Computed values

Calculations on Sb incorporated on the La sublattice (Sb(La)) in A-La2O3 (charge +1, spin 1/2, about C3v symmetry, nucleus: O with 5 La at 2.44 to 2.82 Å, 3.21 Å from the atom with the most spin, mean of 3 alike) with r2SCAN on HSE06 geometries (remark: this charge is never the stable one; in a test radical the isotropic part was over 25% off the all-electron value) yield a ¹⁷O isotropic hyperfine coupling constant of -9.73 MHz and a ¹⁷O dipolar hyperfine coupling T (A∥ = a_iso + 2T) of -4.85 MHz.

Calculations on Pd on Zn's site in wurtzite ZnO (P63mc) (charge 0, spin 1, about Cs symmetry, nucleus: O with 3 Zn at 1.93 to 1.97 Å and 1 Pd at 2.13 Å, 2.13 Å from the atom with the most spin, mean of 2 alike) with HSE06 yield a ¹⁷O isotropic hyperfine coupling constant of -12.0 MHz, a ¹⁷O dipolar hyperfine coupling T (A∥ = a_iso + 2T) of -6.52 MHz, a ¹⁷O quadrupole coupling constant of -0.82 MHz, a η_EFG of 0.85, a site spin magnetisation (Voronoi-cell integration) of 0.100 electrons and a local s-channel spin population (PAW-sphere projection) of 0.004 electrons.

Calculations on C incorporated on the O sublattice paired with Hf incorporated on the Al sublattice (C(O)–Hf(Al)) in alpha-Al2O3 (charge 0, spin 1/2, about C1 symmetry, nucleus: O with 4 Al at 1.87 to 1.94 Å, 2.83 Å from the atom with the most spin) with HSE06 yield a ¹⁷O isotropic hyperfine coupling constant of -5.47 MHz, a ¹⁷O dipolar hyperfine coupling T (A∥ = a_iso + 2T) of -2.04 MHz, a site spin magnetisation (Voronoi-cell integration) of 0.011 electrons, a local s-channel spin population (PAW-sphere projection) of 0.001 electrons and a p-orbital spin population in the atom's PAW sphere of 0.008 electrons.

Calculations on Ca incorporated on the Ga sublattice paired with a missing O atom (Ca(Ga)–v(O)) in β-Ga2O3 (C2/m) (charge +2, spin 1/2, on the Ga site with 4 O at a mean 1.84 Å and the O site with 3 Ga at a mean 1.91 Å, about C1 symmetry, nucleus: O with 3 Ga at 1.86 to 1.90 Å, 2.89 Å from the atom with the most spin) with HSE06 yield a ¹⁷O isotropic hyperfine coupling constant of -3.52 MHz, a ¹⁷O dipolar hyperfine coupling T (A∥ = a_iso + 2T) of -5.13 MHz, a ¹⁷O quadrupole coupling constant of 5.88 MHz, a η_EFG of 0.35, a site spin magnetisation (Voronoi-cell integration) of 0.026 electrons and a local s-channel spin population (PAW-sphere projection) of 0.001 electrons.

With DD-PBE0 on HSE06 geometries, we obtain for Ti incorporated on the Mg sublattice paired with a missing O atom (Ti(Mg)–v(O)) in MgO (charge +1, spin 1/2, about C2v symmetry, nucleus: O with 5 Mg at 2.11 to 2.12 Å and 1 Ti at 2.13 Å, 2.13 Å from the atom with the most spin) a ¹⁷O isotropic hyperfine coupling constant of -1.98 MHz, a ¹⁷O dipolar hyperfine coupling T (A∥ = a_iso + 2T) of -2.95 MHz and a site spin magnetisation (Voronoi-cell integration) of 0.023 electrons.

With r2SCAN on HSE06 geometries, we obtain for N incorporated on the O sublattice paired with Sr incorporated on the Hf sublattice (N(O)–Sr(Hf)) in HfZrO4 (Pc) (polar orthorhombic phase, Hf and Zr in alternate (001) planes, charge +2, spin 1/2, on the O site with 2 Hf and 1 Zr at a mean 2.11 Å, about C1 symmetry, nucleus: O with 1 N at 1.32 Å, 1 Hf at 2.17 Å, 1 Zr at 2.44 Å and 1 Sr at 2.49 Å, 1.32 Å from the atom with the most spin) (remark: in a test radical the isotropic part was over 25% off the all-electron value) a ¹⁷O isotropic hyperfine coupling constant of -25.5 MHz and a ¹⁷O dipolar hyperfine coupling T (A∥ = a_iso + 2T) of -31.9 MHz.

Calculations on N on O's site next to a vacancy of O in rutile GeO2 (P42/mnm) (charge 0, spin 1/2, about C2v symmetry, nucleus: O with 3 Ge at 1.88 to 1.92 Å, 3.52 Å from the atom with the most spin, mean of 2 alike) with r2SCAN on HSE06 geometries (remark: this charge is never the stable one; in a test radical the isotropic part was over 25% off the all-electron value) yield a ¹⁷O isotropic hyperfine coupling constant of -29.4 MHz and a ¹⁷O dipolar hyperfine coupling T (A∥ = a_iso + 2T) of -2.69 MHz.

With r2SCAN on HSE06 geometries, we obtain for S incorporated on the O sublattice paired with a missing Hf atom (S(O)–v(Hf)) in m-HfO2 (charge -1, spin 1/2, on the O site with 3 Hf at a mean 2.08 Å, about C1 symmetry, nucleus: O with 3 Hf at 2.03 to 2.18 Å, 5.01 Å from the atom with the most spin) (remark: this charge is never the stable one; in a test radical the isotropic part was over 25% off the all-electron value) a ¹⁷O isotropic hyperfine coupling constant of -3.44 MHz and a ¹⁷O dipolar hyperfine coupling T (A∥ = a_iso + 2T) of -1.87 MHz.